{"formula": "As4Hf2Ni3PdTi", "sg": "#6", "xc": "r2SCAN meta-GGA", "remark": "metallic, and in good metals electrons carry most of the heat", "bulk modulus divided by modulus of rigidity": 2.08, "longitudinal sound velocity [km/s]": 5.04, "transverse acoustic velocity [km/s]": 2.73, "average sound speed v_avg [km/s]": 3.05, "θD [K]": 362, "minimum lattice thermal conductivity κ_min [W/(m K)]": 0.93}
{"formula": "C8H12I2", "sg": "#15", "xc": "r2SCAN+rVV10", "bulk modulus divided by modulus of rigidity": 1.86, "longitudinal sound velocity [km/s]": 2.53, "transverse acoustic velocity [km/s]": 1.42, "average sound speed v_avg [km/s]": 1.58, "θD [K]": 208, "minimum lattice thermal conductivity κ_min [W/(m K)]": 0.58}
{"formula": "FeO6TaTi", "sg": "#102", "xc": "r2SCAN+U", "bulk modulus divided by modulus of rigidity": 2.09, "longitudinal sound velocity [km/s]": 7.60, "transverse acoustic velocity [km/s]": 4.11, "average sound speed v_avg [km/s]": 4.59, "θD [K]": 616, "minimum lattice thermal conductivity κ_min [W/(m K)]": 1.8}
{"formula": "As2IrLaNi", "sg": "#129", "xc": "r2SCAN meta-GGA", "remark": "metallic, and in good metals electrons carry most of the heat", "bulk modulus divided by modulus of rigidity": 1.93, "longitudinal sound velocity [km/s]": 4.91, "transverse acoustic velocity [km/s]": 2.71, "average sound speed v_avg [km/s]": 3.02, "θD [K]": 346, "minimum lattice thermal conductivity κ_min [W/(m K)]": 0.85}
{"formula": "FeRuSi2", "sg": "#123", "xc": "r2SCAN meta-GGA", "remark": "metallic, and in good metals electrons carry most of the heat", "bulk modulus divided by modulus of rigidity": 2.47, "longitudinal sound velocity [km/s]": 7.21, "transverse acoustic velocity [km/s]": 3.70, "average sound speed v_avg [km/s]": 4.14, "θD [K]": 548, "minimum lattice thermal conductivity κ_min [W/(m K)]": 1.6}
{"formula": "Sr3CaRh", "sg": "C2/m", "xc": "r2SCAN meta-GGA", "remark": "metallic, and in good metals electrons carry most of the heat", "bulk modulus divided by modulus of rigidity": 1.64, "longitudinal sound velocity [km/s]": 3.30, "transverse acoustic velocity [km/s]": 1.91, "average sound speed v_avg [km/s]": 2.12, "θD [K]": 184, "minimum lattice thermal conductivity κ_min [W/(m K)]": 0.34}
{"formula": "Sr3Cu2O5", "sg": "Immm", "xc": "r2SCAN meta-GGA", "bulk modulus divided by modulus of rigidity": 1.75, "longitudinal sound velocity [km/s]": 5.97, "transverse acoustic velocity [km/s]": 3.40, "average sound speed v_avg [km/s]": 3.78, "θD [K]": 468, "minimum lattice thermal conductivity κ_min [W/(m K)]": 1.2}
{"formula": "Co2NNb4", "sg": "#227", "xc": "r2SCAN meta-GGA", "remark": "metallic, and in good metals electrons carry most of the heat", "bulk modulus divided by modulus of rigidity": 2.24, "longitudinal sound velocity [km/s]": 6.55, "transverse acoustic velocity [km/s]": 3.47, "average sound speed v_avg [km/s]": 3.88, "θD [K]": 479, "minimum lattice thermal conductivity κ_min [W/(m K)]": 1.3}
{"formula": "Ir3NiY2", "sg": "#166", "xc": "r2SCAN meta-GGA", "remark": "metallic, and in good metals electrons carry most of the heat", "bulk modulus divided by modulus of rigidity": 2.42, "longitudinal sound velocity [km/s]": 4.76, "transverse acoustic velocity [km/s]": 2.45, "average sound speed v_avg [km/s]": 2.75, "θD [K]": 317, "minimum lattice thermal conductivity κ_min [W/(m K)]": 0.81}
{"formula": "TaZn", "sg": "P4/mmm", "xc": "r2SCAN meta-GGA", "remark": "metallic, and in good metals electrons carry most of the heat", "bulk modulus divided by modulus of rigidity": 2.90, "longitudinal sound velocity [km/s]": 4.24, "transverse acoustic velocity [km/s]": 2.06, "average sound speed v_avg [km/s]": 2.32, "θD [K]": 274, "minimum lattice thermal conductivity κ_min [W/(m K)]": 0.73}
{"formula": "Zr3AsSe3", "sg": "I4132", "xc": "r2SCAN meta-GGA", "bulk modulus divided by modulus of rigidity": 1.50, "longitudinal sound velocity [km/s]": 4.78, "transverse acoustic velocity [km/s]": 2.84, "average sound speed v_avg [km/s]": 3.15, "θD [K]": 331, "minimum lattice thermal conductivity κ_min [W/(m K)]": 0.73}
{"formula": "Ag2CdSiTeS3", "sg": "Cm", "xc": "r2SCAN meta-GGA", "bulk modulus divided by modulus of rigidity": 3.22, "longitudinal sound velocity [km/s]": 3.85, "transverse acoustic velocity [km/s]": 1.81, "average sound speed v_avg [km/s]": 2.03, "θD [K]": 209, "minimum lattice thermal conductivity κ_min [W/(m K)]": 0.50}
{"formula": "AuEu3O6", "sg": "#2", "xc": "r2SCAN meta-GGA", "bulk modulus divided by modulus of rigidity": 2.34, "longitudinal sound velocity [km/s]": 4.83, "transverse acoustic velocity [km/s]": 2.52, "average sound speed v_avg [km/s]": 2.82, "θD [K]": 346, "minimum lattice thermal conductivity κ_min [W/(m K)]": 0.93}
{"formula": "K2Cr3Cl2F6", "sg": "P21/c", "xc": "r2SCAN+U", "bulk modulus divided by modulus of rigidity": 2.36, "longitudinal sound velocity [km/s]": 4.52, "transverse acoustic velocity [km/s]": 2.35, "average sound speed v_avg [km/s]": 2.63, "θD [K]": 301, "minimum lattice thermal conductivity κ_min [W/(m K)]": 0.76}
{"formula": "Al2Cu2Ni2TiZr", "sg": "#115", "xc": "r2SCAN meta-GGA", "remark": "metallic, and in good metals electrons carry most of the heat", "bulk modulus divided by modulus of rigidity": 2.47, "longitudinal sound velocity [km/s]": 6.06, "transverse acoustic velocity [km/s]": 3.11, "average sound speed v_avg [km/s]": 3.49, "θD [K]": 434, "minimum lattice thermal conductivity κ_min [W/(m K)]": 1.2}
{"formula": "La2MgO8RuSr2", "sg": "#2", "xc": "r2SCAN meta-GGA", "bulk modulus divided by modulus of rigidity": 1.81, "longitudinal sound velocity [km/s]": 6.14, "transverse acoustic velocity [km/s]": 3.46, "average sound speed v_avg [km/s]": 3.85, "θD [K]": 479, "minimum lattice thermal conductivity κ_min [W/(m K)]": 1.3}